Simulation summary

## Tl2SrSb4O12 (space group R-3)
r2SCAN+rVV10 results
net magnetization: 0.00 μ_B/atom

## KCa₂Mo₂O₈(OH)·H₂O (space group #8)
HSE06 hybrid DFT results
net magnetization: 0.00 μ_B/atom

## Ac1 Hf15 La1 O48 Sr15 (space group #1)
r2SCAN0 results
net magnetization: 0.00 μ_B/atom

## Bi2 Zr1 (space group #140), (112) facet, slab: large
r2SCAN meta-GGA results
E_ads(F) from r2SCAN: -1.96 eV

## Ni₂Ge (dinickel germanide) (space group #129)
r2SCAN meta-GGA results
incompressibility: 180 GPa

## Ca1 O8 P2 Zr1 (space group #119)
r2SCAN meta-GGA results
rigidity modulus: 75 GPa
modulus of elasticity: 194 GPa

## hexagonal SrNiO3 (space group P63/mmc), (10-10) surface, no spin
r2SCAN meta-GGA results
surface energy σ: 0.72 J m⁻²

## Hf5 Si3 (space group #193)
r2SCAN meta-GGA results
density: 11.05 g/cm3
formation energy ΔEcp relative to the most competing phases: 38 meV per atom
cohesive energy (E_coh): 6.51 eV per atom
DOS(EF): 0.36 per eV per atom
measured: density 10.8 g/cm³ (D8_8 hexagonal, calculated from lattice constants)

## Ge1 La1 Se3 (space group #14)
r2SCAN+rVV10 results
density: 5.95 g/cm3
formation energy ΔEcp relative to the most competing phases: 65 meV per atom
cohesive energy (E_coh): 4.55 eV per atom

## Ru6 Sn1 Ta5 (space group #10)
r2SCAN meta-GGA results
net magnetization: 0.00 μ_B/atom

## PdAu6In (space group I4/mmm), (001) surface
r2SCAN meta-GGA results
surface energy σ: 1.01 J m⁻²

## Mn1 Ni31 O32 (space group #10)
r2SCAN+U results
V/N: 9.2 Å^3/atom

## Cr20 K1 S32 (space group #10)
r2SCAN meta-GGA results
remark: the magnetic order is undecided
net magnetization: 0.85 μ_B/atom

## MoB-type tungsten monoboride
r2SCAN meta-GGA results
density: 15.63 g/cm3
formation energy ΔEcp relative to the most competing phases: -62 meV per atom
cohesive energy (E_coh): 7.46 eV per atom
DOS(EF): 0.28 per eV per atom
measured: density 15.2 g/cm³ (298 K), cohesive energy 7.73 eV per atom (tetragonal, atomization energy from thermochemical data at 298 K)

## Mg2VRh4Al (space group Fd-3m)
r2SCAN meta-GGA results
rigidity modulus: 96 GPa
modulus of elasticity: 245 GPa

## Ca₂V₂O₇ (calcium pyrovanadate) (space group #2)
r2SCAN meta-GGA results
incompressibility: 76 GPa

## In1 Mg4 Sb1 Te4 (space group #36)
HSE06 hybrid DFT results
enthalpy of formation: -0.83 eV per atom

## Li11AgZr4Nb4Te8O48 (space group P1)
r2SCANh results
V/N: 11.1 Å^3/atom

## Cr1 O6 Sb2 (space group #147)
r2SCAN+U results
net magnetization: 0.00 μ_B/atom

## Pd3 Te1 (space group #82)
r2SCAN meta-GGA results
density: 10.66 g/cm3
formation energy ΔEcp relative to the most competing phases: 35 meV per atom
cohesive energy (E_coh): 3.88 eV per atom
DOS(EF): 0.35 per eV per atom

## Hf5Ir2Cu3AlSn4 (space group C2), neutral Cu vacancy, Cu-rich
r2SCAN meta-GGA results
formation energy: 1.76 eV

## Cu4 Dy2 K2 S9 Sc2 (space group #12)
HSE06 hybrid DFT results
B (HSE06): 61 GPa
shear modulus (HSE06): 36 GPa
modulus of elasticity (HSE06): 91 GPa

## Al13 Sc2 Ti5 (space group #123), H interstitial
r2SCAN meta-GGA results
interstitial hydrogen binding energy: 0.98 eV
excess volume of the cell with one added H atom over the pristine cell: -0.5 Å^3
change in total magnetic moment of the cell on adding one H atom: 1.99 μB

## Ag1 Cd2 Se4 Tl1 (space group #82), (102) facet
r2SCAN meta-GGA results
surface energy σ: 0.33 J m⁻²